Computed values

- trigonal HfC [#156]: PET-OMat-S (machine-learned potential) formation energy -0.01 eV per atom [expt.: HfC (cubic face-centered, Fm-3m): formation enthalpy -55 kcal/mol, or -1.19 eV/atom]
- orthorhombic Li4TlCrO4 [#42]: PBE+U formation energy -1.80 eV per atom
- Li8SrCaB4O12 [P2/m]: PBE+D3(BJ) (remark: doubtful: it includes the strain energy of another functional's geometry) formation energy -2.53 eV per atom
- wurtzite SnC [P63mc]: GGA-PBEsol formation energy 0.75 eV per atom
- tetragonal CaBaSn2O6 [#123]: MACE-MPA-0 (machine-learned potential) formation energy -2.28 eV per atom
- tetragonal LaYAl2O6 [#123]: GGA-PBEsol formation energy -3.32 eV per atom
- monoclinic CdHg4ZnTe6 [#8]: PET-OMat-S (machine-learned potential) formation energy -0.25 eV per atom
- Mg5S3Se2 [R3m]: MACE-MPA-0 (machine-learned potential) formation energy -1.34 eV per atom
- trigonal Si4C3Ge [#156]: optB88-vdW formation energy 0.03 eV per atom
- PbSnSTe [C2/m]: LDA formation energy -0.41 eV per atom
- rhombohedral Mn2CoMoO6 [#146]: PBE+U formation energy -1.87 eV per atom
- orthorhombic Sn2AsI [#26]: r2SCAN+rVV10 (remark: doubtful: it includes the strain energy of another functional's geometry) formation energy -0.13 eV per atom
- Sc3Al [P63/mmc]: r²SCAN formation energy -0.30 eV per atom
- monoclinic ZrWS4 [#10]: optB88-vdW (remark: doubtful: it includes the strain energy of another functional's geometry) formation energy -1.26 eV per atom
- Y2GaAlO6 [R3]: MACE-MPA-0 (machine-learned potential) formation energy -3.04 eV per atom
- monoclinic Sc4Al3N7 [#12]: GGA-PBEsol formation energy -1.68 eV per atom
- orthorhombic RuPd2Pt3Si3 [#38]: WC (remark: doubtful: it includes the strain energy of another functional's geometry) formation energy -0.62 eV per atom
- trigonal Ga2AlBi3 [#164]: PET-OMAD-S (machine-learned potential) formation energy 0.13 eV per atom
- SnSi3 [P3m1]: LDA (remark: doubtful: it includes the strain energy of another functional's geometry) formation energy 0.15 eV per atom
- trigonal Hf2VSe6 [#164]: GGA-PBEsol (remark: doubtful: it includes the strain energy of another functional's geometry) formation energy -1.07 eV per atom
- hexagonal HfMoN2 [#174]: GGA-PBEsol formation energy -1.31 eV per atom
- rhombohedral Cd4ZnS2Te3 [#160]: PET-OMat-S (machine-learned potential) formation energy -0.50 eV per atom
- monoclinic Ta3Nb2VN6 [#6]: rVV10 (remark: doubtful: it includes the strain energy of another functional's geometry) formation energy -1.16 eV per atom
- rhombohedral TiAl [#166]: LDA formation energy -0.21 eV per atom [expt.: TiAl (P4/mmm): formation enthalpy -72.4 kJ/mol (from fcc Al and alpha-Ti)]
- cubic PbCaHfZrO6 [#216]: r²SCAN formation energy -3.14 eV per atom
- monoclinic CoNi3Si4 [#6]: r²SCAN formation energy -0.47 eV per atom
- orthorhombic Ga2Al3P2As3 [#44]: GGA-PBEsol formation energy -0.42 eV per atom
- tetragonal Ca2TiSnO6 [#99]: rVV10 formation energy -2.79 eV per atom
- cubic Li2TlBiCl6 [#225]: GGA-PBEsol formation energy -1.00 eV per atom
- orthorhombic K2TaNbO6 [#25]: GGA-PBE (remark: doubtful: it includes the strain energy of another functional's geometry) formation energy -2.58 eV per atom
- delafossite CuInO2: GGA-PBE formation energy -1.18 eV per atom
- CdSnO2 [P4mm]: LDA formation energy -1.20 eV per atom